Computed values

We ran r²SCAN on Ba2PdPtZn6 (Fm-3m) and found that its per-atom electron population of the occupied Zn(3d) states is 10 and its centroid of the occupied Zn 3d PDOS (E_F = 0) is -7.39 eV.

When Mn3P6Pd20 (Fm-3m) is calculated with r²SCAN, the per-atom electron population of the occupied Mn(3d) states is 5.3, the centroid of the occupied Mn 3d PDOS (E_F = 0) is -3.69 eV, the per-atom electron population of the occupied Pd(4d) states is 9.2, the centroid of the occupied Pd 4d PDOS (E_F = 0) is -3.42 eV, the per-atom electron population of the occupied P(3p) states is 3.5 and the centroid of the occupied P 3p PDOS (E_F = 0) is -5.73 eV.

When Ta5Ru6Ge (Immm) is calculated with r²SCAN, the per-atom electron population of the occupied Ta(5d) states is 3.8, the centroid of the occupied Ta 5d PDOS (E_F = 0) is -3.14 eV, the per-atom electron population of the occupied Ru(4d) states is 7.3, the centroid of the occupied Ru 4d PDOS (E_F = 0) is -3.06 eV, the per-atom electron population of the occupied Ge(4s) states is 1.3 and the centroid of the occupied Ge 4s PDOS (E_F = 0) is -10.00 eV.

We ran r²SCAN on B4GdMo (Pbam) and found that its per-atom electron population of the occupied Gd(5d) states is 2.0, its barycentre of the filled part of the Gd 5d band referenced to the valence band edge E_v is -3.78 eV, its per-atom electron population of the occupied Gd(4f) states is 7.1, its barycentre of the filled part of the Gd 4f band referenced to the valence band edge E_v is -4.51 eV, its per-atom electron population of the occupied Mo(4d) states is 5.0 and its barycentre of the filled part of the Mo 4d band referenced to the valence band edge E_v is -3.18 eV.

When ZrRh4Al3 (R-3m) is calculated with r²SCAN, the per-atom electron population of the occupied Zr(4d) states is 2.9, the centroid of the occupied Zr 4d PDOS (E_F = 0) is -3.79 eV, the per-atom electron population of the occupied Rh(4d) states is 8.4, the centroid of the occupied Rh 4d PDOS (E_F = 0) is -3.48 eV, the per-atom electron population of the occupied Al(3p) states is 2.1 and the centroid of the occupied Al 3p PDOS (E_F = 0) is -4.36 eV.

When C17H10FN3O2 (P-1) is calculated with r2SCAN+rVV10, the per-atom electron population of the occupied N(2p) states is 3.1, the barycentre of the filled part of the N 2p band referenced to the valence band edge E_v is -4.68 eV, the per-atom electron population of the occupied F(2p) states is 5.3 and the barycentre of the filled part of the F 2p band referenced to the valence band edge E_v is -6.18 eV.

When C14H14O2Se (P-1) is calculated with r2SCAN+rVV10, the per-atom electron population of the occupied C(2p) states is 2.8, the barycentre of the filled part of the C 2p band referenced to the valence band edge E_v is -5.04 eV, the per-atom electron population of the occupied H(1s) states is 0.7, the barycentre of the filled part of the H 1s band referenced to the valence band edge E_v is -5.76 eV, the per-atom electron population of the occupied O(2p) states is 4.6 and the barycentre of the filled part of the O 2p band referenced to the valence band edge E_v is -4.24 eV.

When Co2La3Si3 (P21/m) is calculated with r²SCAN, the per-atom electron population of the occupied Si(3p) states is 2.9 and the centroid of the occupied Si 3p PDOS (E_F = 0) is -2.53 eV.

When F5H2Tl2 (P-1) is calculated with r²SCAN, the per-atom electron population of the occupied F(2p) states is 5.6 and the barycentre of the filled part of the F 2p band referenced to the valence band edge E_v is -2.81 eV.

We ran r2SCAN+rVV10 on As2Cs2InK (Ibam) and found that its per-atom electron population of the occupied Cs(5p) states is 5.9, its barycentre of the filled part of the Cs 5p band referenced to the valence band edge E_v is -9.54 eV, its per-atom electron population of the occupied K(3p) states is 6.0, its barycentre of the filled part of the K 3p band referenced to the valence band edge E_v is -14.49 eV, its per-atom electron population of the occupied In(5s) states is 1.1 and its barycentre of the filled part of the In 5s band referenced to the valence band edge E_v is -5.12 eV.

We ran r²SCAN on Al2CaO6Si (P2/c) and found that its per-atom electron population of the occupied Al(3p) states is 0.7, its barycentre of the filled part of the Al 3p band referenced to the valence band edge E_v is -3.81 eV, its per-atom electron population of the occupied Si(3p) states is 0.9, its barycentre of the filled part of the Si 3p band referenced to the valence band edge E_v is -4.64 eV, its per-atom electron population of the occupied O(2p) states is 5.2 and its barycentre of the filled part of the O 2p band referenced to the valence band edge E_v is -2.67 eV.

When C12H7NO3 (P-1) is calculated with r2SCAN+rVV10, the per-atom electron population of the occupied C(2p) states is 2.7, the barycentre of the filled part of the C 2p band referenced to the valence band edge E_v is -4.71 eV, the per-atom electron population of the occupied H(1s) states is 0.7, the barycentre of the filled part of the H 1s band referenced to the valence band edge E_v is -5.73 eV, the per-atom electron population of the occupied O(2p) states is 4.3 and the barycentre of the filled part of the O 2p band referenced to the valence band edge E_v is -4.16 eV.

We ran r²SCAN on La2AuIn8 (P4/mmm) and found that its per-atom electron population of the occupied In(5s) states is 1.2, its centroid of the occupied In 5s PDOS (E_F = 0) is -5.35 eV, its per-atom electron population of the occupied In(5p) states is 1.8 and its centroid of the occupied In 5p PDOS (E_F = 0) is -2.94 eV.

When AgY (Pnma) is calculated with r²SCAN, the per-atom electron population of the occupied Y(4d) states is 2.1, the centroid of the occupied Y 4d PDOS (E_F = 0) is -1.78 eV, the per-atom electron population of the occupied Ag(4d) states is 9.7 and the centroid of the occupied Ag 4d PDOS (E_F = 0) is -5.43 eV.

When NiFeO3 (R3) is calculated with r2SCAN+U, the per-atom electron population of the occupied Ni(3d) states is 8.2, the barycentre of the filled part of the Ni 3d band referenced to the valence band edge E_v is -2.74 eV, the per-atom electron population of the occupied Fe(3d) states is 5.7, the barycentre of the filled part of the Fe 3d band referenced to the valence band edge E_v is -5.57 eV, the per-atom electron population of the occupied O(2p) states is 5.1 and the barycentre of the filled part of the O 2p band referenced to the valence band edge E_v is -3.24 eV.

We ran r²SCAN on Ca2Cl2O10PtTe4 (P-1) and found that its per-atom electron population of the occupied Cl(3p) states is 5.6, its barycentre of the filled part of the Cl 3p band referenced to the valence band edge E_v is -2.12 eV, its per-atom electron population of the occupied O(2p) states is 5.0 and its barycentre of the filled part of the O 2p band referenced to the valence band edge E_v is -3.84 eV.

When Mg8SrZn4 (I4/mmm) is calculated with r²SCAN, the per-atom electron population of the occupied Zn(3d) states is 10 and the centroid of the occupied Zn 3d PDOS (E_F = 0) is -7.47 eV.

When BaSn2Zn2 (P4/nmm) is calculated with r²SCAN, the per-atom electron population of the occupied Sn(5p) states is 3.7 and the centroid of the occupied Sn 5p PDOS (E_F = 0) is -2.55 eV.

We ran r²SCAN on F6Hg2LiNa (R-3) and found that its per-atom electron population of the occupied Hg(5d) states is 9.9, its barycentre of the filled part of the Hg 5d band referenced to the valence band edge E_v is -3.45 eV, its per-atom electron population of the occupied F(2p) states is 5.7 and its barycentre of the filled part of the F 2p band referenced to the valence band edge E_v is -1.65 eV.

We ran r²SCAN on ReTi2Zn (P4/mmm) and found that its per-atom electron population of the occupied Ti(3d) states is 3.0, its centroid of the occupied Ti 3d PDOS (E_F = 0) is -1.86 eV, its per-atom electron population of the occupied Re(5d) states is 6.2, its centroid of the occupied Re 5d PDOS (E_F = 0) is -2.37 eV, its per-atom electron population of the occupied Zn(3d) states is 9.9 and its centroid of the occupied Zn 3d PDOS (E_F = 0) is -7.15 eV.

When In6Y5 (Immm) is calculated with r²SCAN, the per-atom electron population of the occupied Y(4d) states is 2.1, the centroid of the occupied Y 4d PDOS (E_F = 0) is -1.95 eV, the per-atom electron population of the occupied In(5s) states is 1.2, the centroid of the occupied In 5s PDOS (E_F = 0) is -5.70 eV, the per-atom electron population of the occupied In(5p) states is 2.1 and the centroid of the occupied In 5p PDOS (E_F = 0) is -2.10 eV.

When CsAgMnCl6 (P312) is calculated with r2SCAN+U+rVV10, the per-atom electron population of the occupied Cs(5p) states is 6.0, the barycentre of the filled part of the Cs 5p band referenced to the valence band edge E_v is -6.74 eV, the per-atom electron population of the occupied Ag(4d) states is 9.4, the barycentre of the filled part of the Ag 4d band referenced to the valence band edge E_v is -3.87 eV, the per-atom electron population of the occupied Mn(3d) states is 5.1 and the barycentre of the filled part of the Mn 3d band referenced to the valence band edge E_v is -3.11 eV.

We ran r²SCAN on Hf3In2Pd4 (P-3m1) and found that its per-atom electron population of the occupied In(5p) states is 2.5 and its centroid of the occupied In 5p PDOS (E_F = 0) is -3.08 eV.

When AgPt2Y (I4/mmm) is calculated with r²SCAN, the per-atom electron population of the occupied Y(4d) states is 2.1, the centroid of the occupied Y 4d PDOS (E_F = 0) is -3.17 eV, the per-atom electron population of the occupied Pt(5d) states is 9.1, the centroid of the occupied Pt 5d PDOS (E_F = 0) is -2.86 eV, the per-atom electron population of the occupied Ag(4d) states is 9.8 and the centroid of the occupied Ag 4d PDOS (E_F = 0) is -4.99 eV.

When BiO5SiY (Pbca) is calculated with r²SCAN, the per-atom electron population of the occupied Y(4d) states is 1.1, the barycentre of the filled part of the Y 4d band referenced to the valence band edge E_v is -2.75 eV, the per-atom electron population of the occupied Bi(6s) states is 1.7, the barycentre of the filled part of the Bi 6s band referenced to the valence band edge E_v is -7.65 eV, the per-atom electron population of the occupied Bi(6p) states is 1.3 and the barycentre of the filled part of the Bi 6p band referenced to the valence band edge E_v is -3.21 eV.

When Hg3In2S6 (R3) is calculated with r2SCAN+rVV10, the per-atom electron population of the occupied Hg(5d) states is 9.9, the barycentre of the filled part of the Hg 5d band referenced to the valence band edge E_v is -6.28 eV, the per-atom electron population of the occupied In(5s) states is 0.9, the barycentre of the filled part of the In 5s band referenced to the valence band edge E_v is -6.56 eV, the per-atom electron population of the occupied In(5p) states is 1.5 and the per-atom electron population of the occupied S(3p) states is 4.8.

When Au4Na4Rb3 (Immm) is calculated with r²SCAN, the per-atom electron population of the occupied Rb(4p) states is 6.0, the centroid of the occupied Rb 4p PDOS (E_F = 0) is -12.66 eV, the per-atom electron population of the occupied Au(5d) states is 9.9 and the centroid of the occupied Au 5d PDOS (E_F = 0) is -4.03 eV.

When Br7Pu2Tl2 (Cmmm) is calculated with r2SCAN+U, the per-atom electron population of the occupied Br(4p) states is 5.3 and the centroid of the occupied Br 4p PDOS (E_F = 0) is -4.30 eV.

We ran r²SCAN on Fe2KLiP2 (P4mm) and found that its per-atom electron population of the occupied K(3p) states is 6.0, its centroid of the occupied K 3p PDOS (E_F = 0) is -15.32 eV, its per-atom electron population of the occupied Fe(3d) states is 6.8, its centroid of the occupied Fe 3d PDOS (E_F = 0) is -2.89 eV, its per-atom electron population of the occupied P(3p) states is 4.3 and its centroid of the occupied P 3p PDOS (E_F = 0) is -3.68 eV.

When C16H12F6N2O2Pd (P-1) is calculated with r2SCAN+rVV10, the per-atom electron population of the occupied N(2p) states is 3.5, the barycentre of the filled part of the N 2p band referenced to the valence band edge E_v is -5.40 eV, the per-atom electron population of the occupied H(1s) states is 0.7, the barycentre of the filled part of the H 1s band referenced to the valence band edge E_v is -5.84 eV, the per-atom electron population of the occupied Pd(4d) states is 8.6 and the barycentre of the filled part of the Pd 4d band referenced to the valence band edge E_v is -1.92 eV.

We ran r²SCAN on Ge2InNd2 (P4/mbm) and found that its per-atom electron population of the occupied Nd(5d) states is 2.2, its centroid of the occupied Nd 5d PDOS (E_F = 0) is -2.31 eV, its per-atom electron population of the occupied In(5s) states is 1.2, its centroid of the occupied In 5s PDOS (E_F = 0) is -5.46 eV, its per-atom electron population of the occupied In(5p) states is 1.9 and its centroid of the occupied In 5p PDOS (E_F = 0) is -2.79 eV.

When Sr2CaAl2Sb4 (C2/m) is calculated with r2SCAN+rVV10, the per-atom electron population of the occupied Al(3p) states is 2.0, the per-atom electron population of the occupied Sb(5s) states is 1.6, the centroid of the occupied Sb 5s PDOS (E_F = 0) is -9.32 eV, the per-atom electron population of the occupied Sb(5p) states is 4.3 and the centroid of the occupied Sb 5p PDOS (E_F = 0) is -2.54 eV.